First-principles data

crystal; symmetry; case; method; remark; result
bare a-InGaZnO4 surface; -; "C atom (in C9H17N2Zr; bonded to H, 2 C and Zr; one of 5 alike) of reacted ZrCp(NMe2)3 (split into C9H17N2Zr (on O and Zn) and C2H6N (on Ga)), coverage 0.86 per nm²"; r²SCAN on r²SCAN+rVV10 geometries; "one small patch, and a learned potential made the glass; other products may be lower"; "ground-state Bader charge of C -0.14 e; Bader charge of C with the core hole (hole charge included) -1.27 e; change in adsorbate Bader electron population from the ground state to the core-hole state (overestimates electron transfer) 0.22; range (max − min) of C 1s shifts over like atoms in the initial-state approximation 0.12 eV"
Ir(111), with a quarter layer of O in fcc hollows (2×2); -; C atom (bonded to H, 2 C and Pt, and to Ir of the surface) of intact adsorbed Pt(MeCp)Me3, coverage 0.98 per nm²; r²SCAN on r²SCAN+rVV10 geometries; -; "ground-state Bader charge of C -0.19 e; Bader charge of C with the core hole (hole charge included) -1.16 e; change in adsorbate Bader electron population from the ground state to the core-hole state (overestimates electron transfer) 0.66"
Si(100)-(2×1) with the dangling bond of every dimer atom saturated by one Cl; -; C atom (bonded to 2 N, and to Si of the surface) of intact adsorbed 1,3-dimethylimidazol-2-ylidene, coverage 0.85 per nm²; r²SCAN on r²SCAN+rVV10 geometries; a bond of the surface opens; ground-state Bader charge of C 0.49 e
gaseous bis(N,N'-diisopropylacetamidinato)magnesium (Mg(iPr-amd)2); -; "C atom (bonded to 3 H and C; C-C 1.52 Å; one of 8 alike), isolated molecule"; r²SCAN on r²SCAN+rVV10 geometries; -; "ground-state Bader charge of C -0.03 e; Bader charge of C with the core hole (hole charge included) -1.13 e; range (max − min) of C 1s shifts over like atoms in the initial-state approximation 0.05 eV"
dried a-SiO2 slab with a free OH coverage of 1.4 nm⁻² and strained Si exposed at the surface; -; "C atom (in C5H7O2; bonded to O and 2 C; one of 2 alike) of reacted acetylacetone (enol) (split into C5H7O2 (on Si) and H (on O)), coverage 0.69 per nm²"; r²SCAN on r²SCAN+rVV10 geometries; "one small patch, and a learned potential made the glass; the surface is metastable, as it has a lower form; other products may be lower; less sure, as electrons probably drifted into a level that the hole pulls down"; "Bader charge of C with the core hole (hole charge included) -0.34 e; change in adsorbate Bader electron population from the ground state to the core-hole state (overestimates electron transfer) 0.18"
uncovered (111) face of copper; -; "C atom (in C2H5Zn; bonded to 3 H and C) of reacted ZnEt2 (split into C2H5Zn (on Cu) and C2H5 (on Cu)), coverage 0.67 per nm²"; r²SCAN on r²SCAN+rVV10 geometries; other products may be lower; "ground-state Bader charge of C 0.03 e; Bader charge of C with the core hole (hole charge included) -1.10 e; change in adsorbate Bader electron population from the ground state to the core-hole state (overestimates electron transfer) 0.50"
hydroxylated α-Al2O3(0001), with 15.3 bridging OH per nm²; -; "C atom (in C13H17HfO; bonded to H and 2 C; one of 3 alike) of the adsorbed product of the step O-H* + Hf(MeCp)2Me(OMe) → O-Hf(MeCp)2(OMe)* + CH4, coverage 0.73 per nm²"; r²SCAN on r²SCAN+rVV10 geometries; the product may have lower forms; "ground-state Bader charge of C -0.09 e; Bader charge of C with the core hole (hole charge included) -1.25 e; change in adsorbate Bader electron population from the ground state to the core-hole state (overestimates electron transfer) 0.12; range (max − min) of C 1s shifts over like atoms in the initial-state approximation 0.22 eV"
gaseous diethyltellurium (TeEt2); -; "C atom (bonded to 2 H, C and Te; one of 2 alike), isolated molecule"; r²SCAN on r²SCAN+rVV10 geometries; -; "ground-state Bader charge of C -0.22 e; Bader charge of C with the core hole (hole charge included) -1.13 e"
(-111)-oriented monoclinic HfO2 after surface hydroxylation (2.3 × 10¹⁴ terminal and 2.3 × 10¹⁴ bridging OH groups/cm²); -; "C atom (in C2H7HfO3; bonded to 3 H and O; one of 2 alike) of the adsorbed product of the step O-Hf(OMe)3* + H2O → O-Hf(OH)(OMe)2* + MeOH (earlier: Hf(OMe)4 monomer binds at O-H and loses OMe as MeOH), coverage 0.76 per nm²"; r²SCAN on r²SCAN+rVV10 geometries; the product may have lower forms; "ground-state Bader charge of C 0.45 e; Bader charge of C with the core hole (hole charge included) -0.61 e; change in adsorbate Bader electron population from the ground state to the core-hole state (overestimates electron transfer) 0.17; range (max − min) of C 1s shifts over like atoms in the initial-state approximation 0.26 eV"
hydroxylated wurtzite ZnO(0001), with 5.6 bridging OH per nm²; -; "C atom (in C2H5O; bonded to 2 H, O and C) of reacted EtOH (split into C2H5O (on Zn) and H (on O)), coverage 0.92 per nm²"; r²SCAN on r²SCAN+rVV10 geometries; "the slab has an unscreened polarization field; other products may be lower"; "ground-state Bader charge of C 0.65 e; Bader charge of C with the core hole (hole charge included) -0.54 e; change in adsorbate Bader electron population from the ground state to the core-hole state (overestimates electron transfer) 0.17"
TiN(111), with a full layer of O in the places of the next N, and H on one O in three; -; "C atom (in C7H18NSi, which has no bond to the surface; bonded to 3 H and Si; C-Si 1.85 Å; one of 2 alike) of reacted trimethyl(pyrrolidino)silane (turned into C7H18NSi (with H from the slab, with no bond to the surface)), coverage 1.08 per nm²"; r²SCAN on r²SCAN+rVV10 geometries; "an idealized termination; other products may be lower; the hole is probably overscreened in this small cell; a charge-transfer final state, so the main line may lie higher"; "Bader charge of C with the core hole (hole charge included) -1.53 e; change in adsorbate Bader electron population from the ground state to the core-hole state (overestimates electron transfer) 0.65"
pristine CoSi2(111) terminated by a complete Si–Co–Si triple layer; -; "C atom (bonded to H, 2 C and Zr; one of 5 alike) of intact adsorbed ZrCp(NMe2)3, coverage 0.91 per nm²"; r²SCAN on r²SCAN+rVV10 geometries; "the hole is probably overscreened in this small cell; a charge-transfer final state, so the main line may lie higher"; "Bader charge of C with the core hole (hole charge included) -1.29 e; change in adsorbate Bader electron population from the ground state to the core-hole state (overestimates electron transfer) 0.78"
Mo(110)-(2×1) with 0.5 ML of O in threefold hollow sites; -; "C atom (bonded to 2 H and 2 C; one of 2 alike) of intact adsorbed (benzene)(1,3-cyclohexadiene)ruthenium, coverage 0.89 per nm²"; r²SCAN on r²SCAN+rVV10 geometries; "partly dissociated, with a bond stretched by over 18%; at best metastable, as a reacted form is lower"; ground-state Bader charge of C 0.04 e
niobium; Im-3m; migration of the C interstitial, at the highest saddle for diffusion in three dimensions, C next to 4 Nb; r2SCAN meta-GGA; -; "partial charge on carbon from Bader analysis -1.64 e; V_Bader(C) 11.4 Å^3"
hydroxylated β-Ga2O3(010), with 5.8 terminal OH and 5.8 bridging OH per nm²; -; "C atom (in C9H24HfN3; bonded to 2 H, N and C; one of 3 alike) of the adsorbed product of the step O-H* + Hf(NEtMe)4 → O-Hf(NEtMe)3* + HNEtMe, coverage 0.73 per nm²"; r²SCAN on r²SCAN+rVV10 geometries; the product may have lower forms; "ground-state Bader charge of C 0.41 e; Bader charge of C with the core hole (hole charge included) -0.73 e; change in adsorbate Bader electron population from the ground state to the core-hole state (overestimates electron transfer) 0.10; range (max − min) of C 1s shifts over like atoms in the initial-state approximation 0.37 eV"
4H-silicon carbide; P63mc; C–C complex (C_i–C_i), 4H polytype, charge 0, on the C site with 4 Si at 1.88 to 1.90 Å, atom: C with 2 C at 1.35 to 1.45 Å and 2 Si at 1.75 to 2.16 Å, part of the defect; r2SCAN meta-GGA; -; ground-state Bader charge of C -0.81 e
uncovered (110) face of tungsten; -; "C atom (in C8H8O2Ru; bonded to 2 H and 2 C; one of 2 alike) of reacted tricarbonyl(1,3-cyclohexadiene)ruthenium (split into C8H8O2Ru (on W) and CO (on W)), coverage 0.88 per nm²"; r²SCAN on r²SCAN+rVV10 geometries; "other products may be lower; a charge-transfer final state, so the main line may lie higher"; "Bader charge of C with the core hole (hole charge included) -1.08 e; change in adsorbate Bader electron population from the ground state to the core-hole state (overestimates electron transfer) 0.80"
pristine (001) facet of C54-type TiSi2; -; C atom (bonded to O and 2 C, and to Si of the surface) of intact adsorbed hexafluoroacetylacetone (enol), coverage 0.64 per nm²; r²SCAN on r²SCAN+rVV10 geometries; "the thin slab distorts; the surface is metastable, as it has a lower form"; "ground-state Bader charge of C 0.02 e; Bader charge of C with the core hole (hole charge included) -0.67 e; change in adsorbate Bader electron population from the ground state to the core-hole state (overestimates electron transfer) 0.51"
HZO; Pc; C–H complex (C_O–H_i), polar orthorhombic phase, Hf and Zr in alternate (001) planes, charge -1, on the O site with 2 Hf at 2.12 to 2.24 Å and 2 Zr at 2.15 to 2.26 Å, atom: C with 1 H at 1.10 Å, 2 Hf at 2.18 to 2.20 Å, 2 Zr at 2.20 to 2.22 Å and 6 O at 2.62 to 2.82 Å, part of the defect; r2SCAN meta-GGA; -; ground-state Bader charge of C -1.48 e
Si3N4(0001) (β phase, NH2: 6.0 nm⁻², NH: 6.0 nm⁻²); -; "C atom (in C5HF6O2, which has no bond to the surface; bonded to O and 2 C; one of 2 alike) of reacted hexafluoroacetylacetone (enol) (split into C5HF6O2 (with no bond to the surface) and H (on N)), coverage 0.67 per nm²"; r²SCAN on r²SCAN+rVV10 geometries; "other products may be lower; less sure, as electrons probably drifted into a level that the hole pulls down"; "Bader charge of C with the core hole (hole charge included) -0.19 e; change in adsorbate Bader electron population from the ground state to the core-hole state (overestimates electron transfer) 0.10"
an extra C atom in amorphous Ru50Ta50; -; in one cell, at the highest saddle of the easiest endless path, with nearby atoms Ru 1.92, Ru 2.05, Ta 2.07, Ta 2.16 Å away; r2SCAN meta-GGA; a learned potential made the glass; "C net atomic charge (Bader partitioning) -1.29 e; approx. partial volume V_C 7.6 Å^3; maximum atomic displacement in the host (occurring for Ru) 0.71 Å"
bare cubic TaN(100), distorted; -; "C atom (bonded to O and Mo; one of 4 alike) of intact adsorbed Mo(CO)6, coverage 0.65 per nm²"; r²SCAN on r²SCAN+rVV10 geometries; "the thin slab distorts; the surface is metastable, as it has a lower form"; "ground-state Bader charge of C 0.90 e; Bader charge of C with the core hole (hole charge included) 0.26 e; change in adsorbate Bader electron population from the ground state to the core-hole state (overestimates electron transfer) 0.94; range (max − min) of C 1s shifts over like atoms in the initial-state approximation 0.20 eV"
bare, unpassivated (110) NiAl; -; "C atom (bonded to 3 H and N; one of 3 alike) of intact adsorbed AlH3(NMe3), coverage 1.08 per nm²"; r²SCAN on r²SCAN+rVV10 geometries; -; "ground-state Bader charge of C 0.26 e; range (max − min) of C 1s shifts over like atoms in the initial-state approximation 0.25 eV"
bare diamond(100), with symmetric dimers (2×1); -; "surface C atom (bonded to 3 C; level with the surface's top heavy atom; one of 16 alike)"; r²SCAN on r²SCAN+rVV10 geometries; less sure, as electrons probably drifted into a level that the hole pulls down; Bader charge of C with the core hole (hole charge included) -1.04 e
gaseous 1,5-cyclooctadiene (cod); -; "C atom (bonded to 2 H and 2 C; one of 4 alike), isolated molecule"; r²SCAN on r²SCAN+rVV10 geometries; -; "ground-state Bader charge of C 0.07 e; Bader charge of C with the core hole (hole charge included) -1.08 e; range (max − min) of C 1s shifts over like atoms in the initial-state approximation 0.12 eV"
bare, unpassivated (10-10) AlN; -; "C atom (in CF; bonded to F, and to N and Al of the surface) of reacted CF2 (split into CF (on Al and N) and F (on Al)), coverage 1.08 per nm²"; r²SCAN on r²SCAN+rVV10 geometries; other products may be lower; ground-state Bader charge of C 0.85 e
gaseous bis(tert-butylimido)bis(dimethylamido)molybdenum (Mo(NtBu)2(NMe2)2); -; "C atom (bonded to N and 3 C; one of 2 alike), isolated molecule"; r²SCAN on r²SCAN+rVV10 geometries; -; "ground-state Bader charge of C 0.46 e; Bader charge of C with the core hole (hole charge included) -0.65 e"
Ru(0001), with a quarter layer of O in hcp hollows (2×2); -; "C atom (in C3H7ClSi; bonded to 2 H and 2 C) of reacted Si(nPr)Cl3 (split into C3H7ClSi (on O and Ru) and 2 × Cl (on Ru)), coverage 0.99 per nm²"; r²SCAN on r²SCAN+rVV10 geometries; other products may be lower; "ground-state Bader charge of C 0.05 e; Bader charge of C with the core hole (hole charge included) -1.06 e; change in adsorbate Bader electron population from the ground state to the core-hole state (overestimates electron transfer) 0.64"
hydroxylated hexagonal La2O3(0001) (10.0 OH/nm²); -; "C atom (in C6H18HfN3; bonded to 3 H and N; one of 6 alike) of the adsorbed product of the step O-H* + Hf(NMe2)4 → O-Hf(NMe2)3* + HNMe2, coverage 0.83 per nm²"; r²SCAN on r²SCAN+rVV10 geometries; "one of several forms of this termination; the surface is metastable, as it has a lower form; the product may have lower forms"; "ground-state Bader charge of C 0.41 e; range (max − min) of C 1s shifts over like atoms in the initial-state approximation 0.44 eV"
uncovered (0001) face of cobalt; -; "C atom (in C4H4S; bonded to H, C and S, and to Co of the surface) of reacted thiophene (rearranged), coverage 1.19 per nm²"; r²SCAN on r²SCAN+rVV10 geometries; other products may be lower; "ground-state Bader charge of C -0.28 e; Bader charge of C with the core hole (hole charge included) -1.22 e; change in adsorbate Bader electron population from the ground state to the core-hole state (overestimates electron transfer) 0.92"
clean NiSi(010) surface (indexed in Pnma with b as the shortest axis); -; "C atom (in C2H5; bonded to 3 H and C; one of 2 alike) of reacted GaEt3 (split into C2H5Ga (on Ni) and 2 × C2H5 (on Si)), coverage 0.89 per nm²"; r²SCAN on r²SCAN+rVV10 geometries; "the thin slab distorts; the surface is metastable, as it has a lower form; other products may be lower"; "ground-state Bader charge of C -0.04 e; Bader charge of C with the core hole (hole charge included) -1.12 e; change in adsorbate Bader electron population from the ground state to the core-hole state (overestimates electron transfer) 0.45; range (max − min) of C 1s shifts over like atoms in the initial-state approximation 0.19 eV"
monoclinic ZrO2(-111) hydroxylated to 4.5 bridged OH groups/nm²; -; C atom (bonded to 3 H and O) of intact adsorbed MeOH, coverage 0.75 per nm²; r²SCAN on r²SCAN+rVV10 geometries; a bond of the surface opens; "ground-state Bader charge of C 0.45 e; Bader charge of C with the core hole (hole charge included) -0.61 e; change in adsorbate Bader electron population from the ground state to the core-hole state (overestimates electron transfer) 0.17"